Relaxed structures from a DFT study of an adatom of Ti on free-standing monolayer WS2 (2H) under 2% biaxial tension

They can include metastable forms and reference structures, such as a clean host or a free molecule. Learned potentials proposed many of the starting structures, and made any amorphous part.

A slab (S72TiW36), relaxed in HSE06:
109
Lattice="19.3326 0 0 -9.6663 16.7425 0 0 0 19" pbc="T T F"
S 9.697 12.998 7.249
S -8.019 15.797 7.249
S 12.908 1.849 7.308
S -0.032 1.912 7.268
S 3.226 1.859 7.267
S 6.451 1.86 7.268
S 9.678 1.857 7.279
S -1.619 4.645 7.297
S 8.061 4.647 7.267
S 11.286 4.642 7.279
S 14.509 4.635 7.297
S 1.609 4.66 7.27
S 4.834 4.652 7.265
S -3.222 7.437 7.279
S -0.004 7.442 7.273
S 3.22 7.442 7.267
S 6.444 7.439 7.265
S 9.67 7.435 7.267
S 12.892 7.434 7.273
S -4.833 10.228 7.27
S -1.612 10.232 7.272
S 1.608 10.234 7.273
S 4.824 10.229 7.27
S 8.058 10.229 7.267
S 11.272 10.223 7.27
S -6.434 13.016 7.264
S -3.219 13.023 7.27
S 0.004 13.024 7.279
S 3.223 13.032 7.297
S 6.383 13.024 7.268
S -4.828 15.821 7.27
S -1.603 15.813 7.273
S 1.63 15.812 7.297
S 16.124 1.769 7.416
S 4.919 15.846 7.416
S 8.013 15.837 7.382
W 0.06 0.015 8.759
W 3.233 0.009 8.81
W 6.451 0.002 8.808
W 9.666 -0.001 8.818
W 1.616 2.798 8.802
W 4.839 2.792 8.803
W 8.059 2.79 8.808
W 11.281 2.789 8.825
W -3.22 5.588 8.829
W 0.001 5.589 8.816
W 3.224 5.584 8.805
W 6.447 5.579 8.801
W 9.668 5.578 8.807
W 12.889 5.582 8.818
W -4.834 8.372 8.811
W -1.612 8.375 8.812
W 1.61 8.372 8.808
W 4.831 8.368 8.805
W 8.056 8.366 8.803
W 11.279 8.365 8.808
W 9.664 11.148 8.81
W -3.223 11.162 8.807
W -0.004 11.161 8.812
W 3.216 11.157 8.816
W 6.44 11.154 8.802
W 12.888 11.158 8.805
W -8.042 13.944 8.793
W 1.605 13.947 8.829
W 8.072 13.893 8.759
W -4.83 13.954 8.805
W -1.612 13.953 8.811
W 12.877 0.002 8.859
W -1.603 2.811 8.863
W 14.492 2.799 8.859
W 4.819 13.935 8.863
W 6.504 16.708 9.077
S 0.02 1.846 10.346
S 3.23 1.875 10.341
S 6.447 1.863 10.343
S 1.618 4.653 10.345
S 4.837 4.653 10.339
S 8.055 4.651 10.342
S 0.002 7.449 10.349
S 3.223 7.441 10.343
S 6.444 7.437 10.339
S 9.665 7.437 10.343
S 12.888 7.444 10.35
S -4.834 10.233 10.345
S -1.615 10.234 10.348
S 1.605 10.225 10.349
S 4.834 10.224 10.345
S 8.047 10.217 10.341
S 11.281 10.221 10.343
S -6.438 13.019 10.338
S -3.224 13.022 10.345
S 6.466 13.012 10.346
S -4.823 15.815 10.343
S -1.613 15.812 10.35
S 9.66 1.861 10.353
S 12.873 1.869 10.388
S 16.104 1.969 10.427
S -1.6 4.685 10.376
S 11.273 4.655 10.353
S 14.493 4.676 10.372
S -3.222 7.455 10.355
S -0.012 13.015 10.355
S 3.198 12.996 10.376
S 9.684 13.017 10.373
S -8.042 15.799 10.373
S 1.586 15.805 10.372
S 4.736 15.764 10.427
Ti 8.876 15.339 10.822
S 7.228 16.29 11.751

A slab (S72TiW36, charge -1, net moment 1 μB), relaxed in r2SCAN+rVV10:
109
Lattice="19.4003 0 0 -9.7001 16.8011 0 0 0 19" pbc="T T F"
S 3.22 1.859 7.522
S 6.471 1.865 7.5
S 9.712 1.869 7.519
S -0.062 2 7.522
S 1.611 4.728 7.499
S 4.851 4.67 7.501
S 8.092 4.672 7.517
S 11.325 4.671 7.545
S -0.014 7.482 7.526
S 3.235 7.493 7.505
S 6.475 7.475 7.52
S 9.708 7.472 7.545
S -1.62 10.264 7.529
S 1.617 10.277 7.516
S 4.856 10.28 7.526
S -3.226 13.047 7.526
S 0.009 13.062 7.516
S 3.25 13.076 7.542
S -7.998 15.746 7.522
S -4.799 15.831 7.498
S -1.593 15.855 7.504
S 1.631 15.865 7.525
S 16.16 1.834 7.648
S 12.945 1.873 7.565
S -1.645 4.686 7.569
S 14.549 4.656 7.578
S -3.245 7.467 7.554
S 12.931 7.465 7.559
S -4.855 10.256 7.554
S 8.096 10.274 7.566
S 11.307 10.271 7.579
S -6.464 13.032 7.569
S 6.497 13.094 7.619
S 9.668 13.077 7.649
S 4.888 15.88 7.618
S 8.208 15.939 7.875
W 0.385 0.221 9.036
W 4.852 2.801 9.039
W 8.081 2.797 9.049
W 1.589 2.891 9.048
W 3.242 5.63 9.041
W 6.463 5.599 9.05
W -6.401 16.731 9.047
W -3.202 16.793 9.04
W 12.907 -0.001 9.1
W 11.308 2.803 9.083
W 14.531 2.805 9.141
W 17.742 2.86 9.147
W -3.243 5.621 9.113
W 0.004 5.633 9.077
W 9.699 5.599 9.075
W 12.927 5.603 9.102
W -1.618 8.412 9.08
W 1.616 8.414 9.056
W 4.848 8.406 9.056
W 8.082 8.391 9.084
W 11.316 8.393 9.102
W 14.548 8.399 9.099
W -6.453 11.181 9.113
W -3.224 11.193 9.08
W 0.002 11.201 9.062
W 3.227 11.198 9.068
W 6.453 11.178 9.101
W 9.695 11.182 9.142
W 11.35 13.934 9.147
W -4.819 13.987 9.077
W -1.605 13.992 9.056
W 1.612 13.996 9.068
W 4.827 13.987 9.132
W 0.004 16.796 9.055
W 16.111 0.002 9.239
W 8.059 13.952 9.24
S 3.233 1.866 10.559
S 6.463 1.865 10.58
S 9.681 1.86 10.601
S 12.892 1.867 10.649
S 1.645 4.727 10.603
S 4.847 4.663 10.58
S 8.07 4.658 10.596
S 11.299 4.665 10.628
S -3.228 7.49 10.641
S 0.01 7.493 10.614
S 3.236 7.48 10.593
S 6.452 7.453 10.602
S 9.69 7.452 10.628
S 12.931 7.465 10.643
S 4.826 10.243 10.616
S 8.063 10.231 10.65
S -4.827 10.259 10.641
S -1.604 10.274 10.618
S 1.612 10.267 10.604
S 3.195 13.045 10.631
S -3.205 13.062 10.613
S -0.002 13.063 10.604
S -4.783 15.861 10.602
S -1.603 15.863 10.592
S 1.584 15.858 10.615
S 16.134 1.901 10.715
S 0.024 2.048 10.71
S -1.615 4.739 10.66
S 14.534 4.687 10.66
S 11.327 10.242 10.66
S -6.402 13.032 10.66
S 6.391 12.97 10.687
S 9.714 13.022 10.716
S -7.91 15.796 10.71
S 4.728 15.85 10.686
S 7.598 15.59 11.09
Ti 9.497 16.68 11.502

A slab (S72TiW36, charge -1, net moment 3 μB), relaxed in r2SCAN+rVV10:
109
Lattice="19.4003 0 0 -9.7001 16.8011 0 0 0 19" pbc="T T F"
S 3.256 1.879 7.331
S 6.486 1.872 7.345
S 4.865 4.68 7.345
S -4.822 15.854 7.35
S -0.013 1.934 7.361
S 9.717 1.871 7.364
S 12.95 1.869 7.401
S -1.632 4.661 7.401
S 1.62 4.697 7.35
S 8.102 4.677 7.36
S 11.33 4.671 7.384
S 14.554 4.652 7.41
S -3.242 7.462 7.391
S -0.011 7.468 7.369
S 3.235 7.48 7.352
S 6.479 7.479 7.364
S 9.711 7.476 7.384
S 12.935 7.467 7.395
S -4.858 10.261 7.391
S -1.625 10.262 7.373
S 1.61 10.267 7.363
S 4.848 10.271 7.37
S 8.094 10.279 7.401
S 11.306 10.277 7.41
S -6.479 13.056 7.401
S -3.237 13.057 7.369
S -0.003 13.06 7.363
S 3.235 13.068 7.383
S 6.472 13.079 7.437
S -8.031 15.821 7.361
S -1.604 15.861 7.352
S 1.62 15.863 7.37
S 4.863 15.865 7.437
S 16.161 1.824 7.459
S 9.66 13.082 7.459
S 8.114 15.884 7.59
W 3.279 0.014 8.878
W 6.486 0.003 8.886
W 0.164 0.094 8.874
W 1.652 2.831 8.879
W 4.867 2.809 8.88
W 8.093 2.805 8.894
W 11.318 2.802 8.922
W -3.235 5.607 8.941
W 0.004 5.609 8.912
W 3.246 5.615 8.886
W 6.476 5.605 8.894
W 9.707 5.603 8.915
W 12.934 5.602 8.936
W -4.85 8.4 8.934
W -1.619 8.401 8.918
W 1.614 8.401 8.9
W 4.848 8.398 8.9
W 8.086 8.399 8.922
W 11.319 8.399 8.936
W -6.461 11.194 8.941
W -3.233 11.197 8.918
W -0.005 11.197 8.906
W 3.22 11.192 8.911
W 6.451 11.179 8.934
W -4.84 13.999 8.912
W -1.617 13.997 8.9
W 1.604 13.993 8.911
W -0.002 16.799 8.899
W 3.207 16.797 8.934
W 14.546 2.796 8.967
W 17.774 2.809 8.957
W 9.695 11.198 8.967
W 4.821 13.984 8.96
W 8.037 13.96 9.05
W 11.321 13.987 8.956
W 6.408 16.78 9.049
S 0.049 1.921 10.447
S 3.264 1.884 10.418
S 6.475 1.873 10.424
S 9.691 1.864 10.443
S 1.644 4.685 10.431
S 4.86 4.67 10.424
S 8.083 4.666 10.44
S 0.007 7.471 10.45
S 3.235 7.467 10.436
S 6.461 7.46 10.444
S 1.606 10.259 10.446
S -3.225 13.07 10.45
S -0.012 13.061 10.446
S -8.01 15.881 10.447
S -4.82 15.881 10.431
S -1.615 15.868 10.435
S 12.909 1.865 10.48
S 16.159 1.883 10.529
S -1.605 4.692 10.473
S 11.31 4.667 10.464
S 14.546 4.677 10.487
S -3.228 7.477 10.472
S 9.697 7.46 10.464
S 12.935 7.467 10.475
S 4.826 10.242 10.454
S 8.07 10.246 10.481
S -4.838 10.265 10.472
S -1.613 10.268 10.454
S 11.325 10.258 10.487
S 3.193 13.044 10.468
S 6.392 12.98 10.514
S -6.439 13.064 10.473
S 9.711 13.051 10.529
S 4.738 15.846 10.514
S 1.583 15.858 10.454
S 7.644 15.614 10.869
Ti 9.497 16.683 11.669

A slab (S72TiW36, charge -1, net moment 5 μB), relaxed in r2SCAN+rVV10:
109
Lattice="19.4003 0 0 -9.7001 16.8011 0 0 0 19" pbc="T T F"
S 0.013 1.871 7.2
S 3.237 1.867 7.205
S 6.469 1.866 7.199
S 9.701 1.867 7.205
S 12.926 1.871 7.2
S 16.169 1.877 7.227
S -1.611 4.673 7.202
S 1.622 4.665 7.201
S 4.853 4.665 7.196
S 8.085 4.665 7.196
S 11.316 4.665 7.201
S 14.549 4.672 7.202
S -3.231 7.468 7.196
S 0.003 7.47 7.194
S 3.235 7.464 7.193
S 6.469 7.462 7.192
S 9.703 7.464 7.193
S 12.935 7.47 7.194
S -4.847 10.269 7.194
S -1.616 10.269 7.194
S 1.616 10.265 7.193
S 4.852 10.261 7.194
S 8.086 10.261 7.194
S 11.322 10.265 7.193
S -6.464 13.069 7.199
S -3.231 13.069 7.197
S 0.001 13.069 7.199
S 3.229 13.062 7.197
S 6.469 13.05 7.184
S 9.709 13.062 7.197
S -8.08 15.871 7.209
S -4.846 15.868 7.201
S -1.616 15.868 7.201
S 1.618 15.87 7.209
S 4.85 15.868 7.227
S 8.088 15.868 7.227
W 3.241 -0.001 8.742
W 6.469 0.002 8.739
W 9.697 -0.001 8.742
W -1.582 2.812 8.745
W 1.62 2.801 8.745
W 4.857 2.801 8.739
W 8.081 2.801 8.739
W 11.318 2.801 8.745
W 14.52 2.812 8.745
W -3.231 5.607 8.739
W 0.006 5.609 8.736
W 3.24 5.603 8.735
W 6.469 5.599 8.734
W 9.698 5.603 8.735
W 12.932 5.609 8.736
W -4.847 8.404 8.733
W -1.615 8.404 8.733
W 1.621 8.4 8.732
W 4.852 8.394 8.731
W 8.086 8.394 8.731
W 11.317 8.4 8.732
W -6.463 11.2 8.733
W -3.231 11.201 8.734
W 0 11.2 8.733
W 3.232 11.194 8.732
W 6.469 11.195 8.733
W 9.706 11.194 8.731
W -8.078 13.997 8.741
W -4.847 13.999 8.737
W -1.616 13.999 8.738
W 1.616 13.997 8.741
W 4.863 13.962 8.73
W 8.075 13.961 8.73
W 0.02 0.025 8.75
W 12.918 0.024 8.751
W 16.169 0.012 8.752
S 0.018 1.878 10.294
S 3.243 1.869 10.279
S 6.469 1.867 10.278
S 9.695 1.869 10.279
S 12.921 1.878 10.295
S 16.169 1.943 10.303
S -1.606 4.686 10.277
S 1.624 4.675 10.276
S 4.855 4.669 10.274
S 8.083 4.669 10.274
S 11.314 4.675 10.276
S 14.545 4.686 10.277
S -3.231 7.474 10.272
S 0.004 7.474 10.272
S 3.236 7.468 10.272
S 6.469 7.465 10.27
S 9.702 7.468 10.271
S 12.934 7.474 10.272
S -4.847 10.268 10.272
S -1.616 10.268 10.272
S 1.617 10.264 10.271
S 4.85 10.258 10.268
S 8.088 10.258 10.268
S 11.321 10.264 10.271
S 6.469 13.043 10.281
S -6.461 13.063 10.274
S -3.231 13.065 10.275
S -0.001 13.063 10.275
S 3.232 13.055 10.272
S 9.706 13.055 10.271
S 4.842 15.843 10.282
S 8.096 15.843 10.282
S -8.071 15.864 10.28
S -4.844 15.865 10.278
S -1.619 15.865 10.278
S 1.609 15.864 10.281
Ti 16.169 0.058 11.816

A slab (S72TiW36, charge -2), relaxed in r2SCAN+rVV10:
109
Lattice="19.4003 0 0 -9.7001 16.8011 0 0 0 19" pbc="T T F"
S 3.201 1.847 7.586
S 6.459 1.859 7.562
S 9.705 1.866 7.578
S 12.936 1.869 7.625
S -0.095 2.038 7.597
S -1.656 4.719 7.613
S 1.606 4.748 7.552
S 4.84 4.663 7.562
S 8.081 4.665 7.575
S 11.316 4.668 7.599
S 14.541 4.663 7.634
S -3.246 7.477 7.606
S -0.012 7.494 7.582
S 3.234 7.5 7.563
S 6.469 7.471 7.579
S 9.701 7.466 7.6
S 12.927 7.463 7.61
S -4.847 10.25 7.606
S -1.615 10.267 7.583
S 1.621 10.283 7.574
S 4.855 10.284 7.586
S 8.087 10.268 7.626
S 11.309 10.261 7.634
S -6.44 13.006 7.613
S -3.215 13.042 7.582
S 0.016 13.062 7.574
S 3.257 13.08 7.61
S -7.981 15.699 7.597
S -4.784 15.817 7.551
S -1.586 15.851 7.562
S 1.634 15.862 7.586
S 16.145 1.843 7.703
S 6.504 13.099 7.687
S 9.67 13.06 7.704
S 4.896 15.883 7.687
S 8.259 15.969 8
W 0.489 0.281 9.105
W 4.836 2.791 9.102
W 8.073 2.79 9.106
W 11.3 2.804 9.139
W 1.586 2.915 9.097
W -0.009 5.646 9.132
W 3.234 5.641 9.097
W 6.454 5.595 9.106
W 9.69 5.594 9.129
W -1.618 8.418 9.133
W 1.619 8.423 9.113
W 4.847 8.409 9.114
W 8.079 8.384 9.139
W 14.547 8.398 9.15
W -3.218 11.19 9.133
W 0.006 11.203 9.119
W 3.228 11.199 9.129
W -4.814 13.969 9.131
W -1.596 13.99 9.112
W 1.613 13.996 9.129
W -6.381 16.715 9.097
W -3.197 16.78 9.097
W 0.006 16.793 9.113
W 14.522 2.809 9.195
W 17.685 2.922 9.203
W -3.246 5.636 9.166
W 12.918 5.605 9.154
W 11.314 8.384 9.154
W -6.441 11.171 9.166
W 6.448 11.178 9.161
W 9.695 11.171 9.195
W 11.374 13.854 9.203
W 4.835 13.992 9.198
W 3.204 16.796 9.161
W 16.105 0.024 9.304
W 8.075 13.936 9.305
S 3.221 1.858 10.624
S 6.455 1.855 10.634
S 4.835 4.661 10.634
S 8.06 4.653 10.649
S 3.235 7.486 10.65
S -1.599 15.858 10.649
S 9.676 1.859 10.656
S 12.883 1.868 10.702
S 1.638 4.739 10.656
S 11.292 4.665 10.68
S 14.524 4.697 10.709
S -1.632 4.776 10.727
S 6.449 7.448 10.657
S 9.687 7.446 10.68
S -3.232 7.5 10.693
S 0.008 7.503 10.667
S 12.928 7.463 10.694
S 4.825 10.245 10.676
S 8.06 10.223 10.703
S 11.33 10.229 10.71
S -4.82 10.251 10.693
S -1.602 10.275 10.673
S 1.613 10.27 10.663
S -6.378 12.998 10.727
S 3.198 13.047 10.69
S 6.399 12.972 10.749
S -3.197 13.055 10.667
S 0.002 13.061 10.663
S -4.776 15.849 10.656
S 1.585 15.856 10.675
S 4.733 15.855 10.749
S 16.116 1.921 10.773
S -0.021 2.106 10.76
S 9.722 12.996 10.773
S -7.883 15.729 10.761
S 7.644 15.615 11.119
Ti 9.561 16.718 11.449

A slab (S72TiW36, charge -2, net moment 2 μB), relaxed in r2SCAN+rVV10:
109
Lattice="19.4003 0 0 -9.7001 16.8011 0 0 0 19" pbc="T T F"
S 3.22 1.859 7.53
S 6.473 1.866 7.51
S 9.715 1.871 7.532
S -0.061 2.003 7.529
S 1.612 4.732 7.507
S 4.852 4.672 7.511
S 8.094 4.673 7.529
S -0.015 7.483 7.538
S 3.235 7.495 7.516
S 6.478 7.477 7.534
S -1.622 10.263 7.54
S 1.617 10.277 7.529
S 4.856 10.283 7.54
S -3.226 13.045 7.537
S 0.009 13.062 7.528
S -7.994 15.745 7.528
S -4.795 15.83 7.505
S -1.591 15.854 7.514
S 1.633 15.864 7.539
S 12.948 1.871 7.581
S -1.647 4.686 7.581
S 11.327 4.671 7.559
S 14.55 4.653 7.594
S -3.246 7.466 7.568
S 9.709 7.474 7.56
S 12.93 7.465 7.574
S -4.856 10.256 7.568
S 8.095 10.277 7.583
S 11.305 10.273 7.595
S -6.464 13.03 7.58
S 3.25 13.076 7.559
S 6.498 13.097 7.641
S 4.89 15.878 7.64
S 16.162 1.825 7.67
S 9.662 13.084 7.671
S 8.209 15.939 7.904
W 0.394 0.226 9.045
W 4.853 2.801 9.044
W 3.243 5.631 9.049
W -3.201 16.793 9.047
W 8.082 2.798 9.058
W 11.311 2.803 9.095
W 1.588 2.896 9.053
W -3.242 5.62 9.125
W 0.005 5.632 9.086
W 6.464 5.6 9.059
W 9.7 5.6 9.087
W 12.929 5.603 9.115
W -1.619 8.412 9.09
W 1.616 8.413 9.066
W 4.848 8.407 9.066
W 8.083 8.394 9.096
W 11.317 8.395 9.115
W 14.548 8.398 9.111
W -6.453 11.183 9.125
W -3.224 11.192 9.089
W 0 11.2 9.072
W 3.227 11.197 9.08
W 6.451 11.177 9.115
W -4.818 13.988 9.085
W -1.605 13.993 9.064
W 1.611 13.996 9.079
W 4.826 13.987 9.15
W -6.397 16.727 9.051
W 0.005 16.795 9.064
W 3.205 16.799 9.114
W 14.532 2.803 9.156
W -1.652 2.861 9.156
W 9.695 11.184 9.157
W -8.046 13.938 9.156
W 8.052 13.954 9.268
W 6.409 16.797 9.266
S 3.232 1.865 10.56
S 6.463 1.865 10.584
S 9.681 1.861 10.608
S 1.646 4.728 10.609
S 4.847 4.663 10.585
S 8.07 4.658 10.603
S 11.3 4.665 10.637
S -3.228 7.489 10.65
S 0.01 7.493 10.62
S 3.235 7.479 10.599
S 6.453 7.452 10.61
S 9.691 7.453 10.638
S 4.823 10.241 10.627
S -4.827 10.26 10.649
S -1.605 10.273 10.625
S 1.611 10.265 10.612
S 3.19 13.043 10.643
S -3.205 13.062 10.619
S -0.004 13.063 10.611
S -4.781 15.862 10.607
S -1.605 15.863 10.598
S 1.581 15.857 10.625
S 12.892 1.865 10.66
S 16.141 1.904 10.73
S 0.027 2.045 10.709
S -1.612 4.738 10.667
S 14.536 4.687 10.67
S 12.931 7.465 10.654
S 8.062 10.232 10.662
S 11.328 10.244 10.671
S -6.4 13.034 10.667
S 6.384 12.964 10.704
S 9.72 13.027 10.731
S -7.907 15.799 10.709
S 4.718 15.848 10.703
S 7.581 15.581 11.124
Ti 9.488 16.672 11.495

A slab (S72TiW36, charge -2, net moment 4 μB), relaxed in r2SCAN+rVV10:
109
Lattice="19.4003 0 0 -9.7001 16.8011 0 0 0 19" pbc="T T F"
S 3.235 1.882 7.414
S 6.469 1.868 7.393
S 9.704 1.865 7.389
S 12.94 1.864 7.402
S 16.174 1.867 7.429
S -1.613 4.658 7.422
S 1.612 4.661 7.418
S 4.848 4.674 7.398
S 8.085 4.668 7.388
S 11.321 4.667 7.391
S 14.557 4.67 7.405
S -3.232 7.47 7.411
S -0.002 7.466 7.413
S 3.23 7.47 7.407
S 6.462 7.47 7.4
S 9.702 7.468 7.399
S 12.941 7.468 7.404
S -4.86 10.276 7.42
S -1.622 10.27 7.413
S 1.617 10.269 7.413
S 4.855 10.275 7.423
S 8.078 10.268 7.424
S 11.322 10.264 7.425
S -3.248 13.069 7.417
S -0.002 13.064 7.408
S 3.242 13.068 7.424
S -4.842 15.864 7.415
S -1.612 15.862 7.398
S 1.619 15.861 7.403
S 4.854 15.86 7.429
S 0.001 1.829 7.475
S -6.517 13.089 7.479
S 6.493 13.08 7.479
S 9.694 13.067 7.51
S -8.065 15.887 7.474
S 8.095 15.855 7.521
W 6.482 0.004 8.938
W 9.702 0.002 8.931
W 12.925 0 8.946
W 4.861 2.813 8.938
W 8.09 2.803 8.925
W 11.315 2.802 8.929
W 14.546 2.809 8.947
W -3.231 5.604 8.949
W 3.234 5.603 8.943
W 6.47 5.6 8.93
W 9.702 5.594 8.928
W 12.934 5.599 8.934
W -4.847 8.403 8.948
W -1.617 8.403 8.948
W 1.614 8.402 8.947
W 4.847 8.398 8.945
W 8.08 8.389 8.943
W 11.321 8.387 8.945
W -0.003 11.2 8.947
W -1.618 14 8.943
W 1.612 13.999 8.947
W 3.287 0.039 8.962
W 16.122 0.028 8.984
W 1.634 2.809 8.969
W 17.774 2.809 8.975
W 0 5.603 8.955
W 9.702 11.137 8.977
W -3.236 11.202 8.954
W 3.229 11.198 8.956
W 6.465 11.185 8.979
W 12.929 11.18 8.973
W -4.842 14.013 8.966
W 4.837 14.004 8.979
W 11.264 14.068 9.014
W -9.661 16.763 9.03
W 8.096 13.99 9.053
S 0.007 1.882 10.514
S 3.27 1.906 10.499
S 6.484 1.876 10.47
S 9.701 1.87 10.465
S 12.92 1.875 10.476
S 16.14 1.904 10.508
S -1.618 4.683 10.497
S 1.623 4.681 10.492
S 4.861 4.677 10.474
S 8.087 4.664 10.464
S 11.315 4.664 10.467
S 14.543 4.676 10.479
S 9.7 7.447 10.474
S -3.233 7.47 10.486
S 0 7.472 10.486
S 3.232 7.466 10.482
S 6.464 7.454 10.476
S 12.938 7.454 10.479
S 8.069 10.218 10.506
S 11.332 10.218 10.507
S -4.842 10.261 10.497
S -1.617 10.268 10.486
S 1.61 10.265 10.487
S 4.836 10.252 10.496
S 6.434 13.046 10.532
S -6.476 13.076 10.5
S -3.227 13.068 10.491
S -0.005 13.068 10.483
S 3.213 13.061 10.497
S -4.804 15.882 10.495
S -1.605 15.872 10.474
S 1.604 15.87 10.477
S 4.805 15.875 10.509
S 7.946 15.935 10.644
S -7.935 15.97 10.644
S 9.663 12.882 10.669
Ti 9.724 14.92 11.612

A slab (S72TiW36, charge -2, net moment 6 μB), relaxed in r2SCAN+rVV10:
109
Lattice="19.4003 0 0 -9.7001 16.8011 0 0 0 19" pbc="T T F"
S 0 1.863 7.191
S 3.235 1.864 7.178
S 6.463 1.869 7.165
S 9.696 1.867 7.156
S 12.929 1.868 7.154
S 16.16 1.87 7.155
S -1.617 4.67 7.161
S 1.619 4.658 7.176
S 4.849 4.666 7.168
S 8.08 4.668 7.16
S 11.312 4.669 7.154
S 14.546 4.669 7.154
S -3.234 7.469 7.156
S 0.003 7.464 7.163
S 3.234 7.465 7.166
S 6.465 7.467 7.164
S 9.696 7.468 7.159
S 12.931 7.469 7.155
S -4.85 10.267 7.157
S -1.615 10.267 7.157
S 1.619 10.266 7.161
S 4.852 10.268 7.166
S 8.083 10.267 7.167
S 11.313 10.268 7.164
S -6.468 13.066 7.166
S -3.235 13.068 7.16
S 0.002 13.066 7.158
S 3.239 13.067 7.164
S 6.477 13.07 7.177
S 9.702 13.064 7.176
S -8.087 15.869 7.197
S -4.851 15.869 7.168
S -1.617 15.867 7.158
S 1.616 15.867 7.157
S 4.849 15.867 7.163
S 8.09 15.87 7.193
W 0.006 0.001 8.727
W 3.249 -0.001 8.719
W 6.472 0 8.7
W 9.699 0 8.693
W 12.929 0.002 8.694
W 16.15 0.018 8.7
W 1.628 2.796 8.721
W 4.853 2.804 8.708
W 8.084 2.801 8.696
W 11.313 2.802 8.691
W 14.543 2.804 8.692
W 17.758 2.809 8.697
W -0.002 5.6 8.704
W 3.237 5.602 8.706
W 6.466 5.601 8.701
W 9.699 5.601 8.694
W 12.93 5.602 8.69
W 16.162 5.604 8.693
W -4.851 8.401 8.692
W -1.617 8.401 8.694
W 1.617 8.401 8.7
W 4.85 8.4 8.702
W 8.082 8.399 8.7
W 11.316 8.398 8.695
W -6.464 11.195 8.699
W -3.232 11.199 8.694
W 0.001 11.2 8.695
W 3.233 11.201 8.7
W 6.467 11.196 8.706
W 9.699 11.194 8.707
W -4.849 13.999 8.703
W -1.615 14 8.694
W 1.617 14 8.695
W 4.85 14.003 8.705
W 8.096 13.991 8.72
W 11.323 13.984 8.714
S 6.474 1.868 10.238
S 9.701 1.867 10.23
S 12.927 1.871 10.228
S 16.15 1.878 10.242
S -1.627 4.677 10.236
S 1.618 4.676 10.246
S 4.855 4.671 10.243
S 8.086 4.667 10.233
S 11.316 4.667 10.228
S 14.543 4.671 10.228
S -3.236 7.469 10.23
S -0.002 7.47 10.235
S 3.233 7.471 10.239
S 6.467 7.467 10.238
S 9.701 7.464 10.233
S 12.933 7.465 10.229
S -4.846 10.263 10.232
S -1.616 10.267 10.231
S 1.615 10.268 10.235
S 4.847 10.266 10.24
S 8.082 10.26 10.243
S 11.32 10.259 10.237
S -6.452 13.05 10.245
S -3.228 13.064 10.232
S 0.001 13.067 10.231
S 3.231 13.068 10.236
S 6.462 13.061 10.246
S -4.827 15.861 10.246
S -1.611 15.866 10.232
S 1.614 15.868 10.23
S 4.838 15.872 10.236
S -0.022 1.888 10.263
S 3.247 1.867 10.258
S 9.708 13.052 10.257
S -8.016 15.827 10.311
S 8.06 15.877 10.265
Ti -9.661 16.799 11.846

A slab (S72TiW36, charge +1, net moment 1 μB), relaxed in HSE06:
109
Lattice="19.3326 0 0 -9.6663 16.7425 0 0 0 19" pbc="T T F"
S -0.023 1.87 7.276
S 3.223 1.86 7.265
S 6.446 1.863 7.256
S 9.671 1.861 7.263
S 12.898 1.855 7.288
S -1.617 4.63 7.288
S 1.607 4.649 7.267
S 11.279 4.646 7.263
S 14.505 4.638 7.28
S 4.832 4.652 7.258
S 8.056 4.651 7.255
S -3.221 7.434 7.264
S -0.001 7.436 7.263
S 3.222 7.441 7.261
S 6.442 7.442 7.258
S 9.665 7.438 7.257
S 12.889 7.436 7.258
S -4.835 10.229 7.255
S -1.61 10.231 7.257
S 1.615 10.235 7.263
S 4.833 10.236 7.267
S 8.056 10.231 7.266
S 11.268 10.225 7.261
S -6.443 13.021 7.257
S -3.221 13.025 7.255
S 0.007 13.025 7.264
S 3.237 13.037 7.288
S 6.424 13.037 7.276
S 9.671 13.003 7.255
S -8.036 15.817 7.254
S -4.832 15.824 7.261
S -1.607 15.815 7.258
S 1.625 15.814 7.28
S 16.114 1.776 7.393
S 8.01 15.838 7.368
S 4.908 15.851 7.393
W 3.235 0.011 8.81
W 6.45 0.004 8.796
W 9.663 0.002 8.802
W 12.871 0.009 8.842
W 1.612 2.789 8.805
W 4.838 2.794 8.798
W 8.055 2.793 8.795
W 11.274 2.792 8.809
W 14.483 2.801 8.842
W -3.222 5.584 8.814
W 0 5.581 8.809
W 3.222 5.581 8.799
W 6.445 5.58 8.794
W 9.665 5.58 8.795
W 12.885 5.583 8.802
W -1.612 8.372 8.798
W 1.611 8.371 8.799
W 4.833 8.371 8.8
W 8.054 8.366 8.798
W 11.277 8.365 8.797
W 14.498 8.37 8.796
W 9.663 11.145 8.811
W -3.223 11.162 8.792
W -0.001 11.162 8.798
W 3.222 11.162 8.809
W 6.446 11.162 8.805
W 12.887 11.158 8.795
W -8.051 13.95 8.794
W 8.093 13.934 8.779
W -4.831 13.955 8.794
W -1.611 13.954 8.796
W 1.608 13.951 8.814
W -9.631 16.718 8.779
W -1.613 2.793 8.856
W 4.83 13.952 8.856
W 6.483 16.72 9.043
S 0.011 1.837 10.345
S 3.234 1.877 10.341
S 6.449 1.864 10.335
S 9.657 1.863 10.339
S 1.615 4.651 10.342
S 4.837 4.654 10.334
S 8.054 4.652 10.333
S 11.27 4.657 10.339
S 0 7.447 10.338
S 3.222 7.441 10.336
S 6.443 7.436 10.334
S 9.666 7.436 10.335
S 12.888 7.443 10.336
S -3.223 7.451 10.34
S -4.833 10.232 10.33
S -1.615 10.234 10.333
S 1.606 10.228 10.338
S 4.834 10.228 10.342
S 8.047 10.213 10.341
S 11.286 10.216 10.336
S -6.436 13.017 10.331
S -3.222 13.022 10.33
S -0.01 13.018 10.34
S 6.469 13.024 10.345
S -4.815 15.813 10.336
S -1.613 15.812 10.336
S 12.863 1.875 10.373
S 16.085 1.964 10.413
S -1.606 4.675 10.364
S 14.488 4.677 10.356
S 3.204 13.005 10.364
S 9.696 13.007 10.374
S -8.026 15.795 10.374
S 1.582 15.809 10.356
S 4.73 15.782 10.413
Ti 8.952 15.296 10.981
S 7.253 16.275 11.746
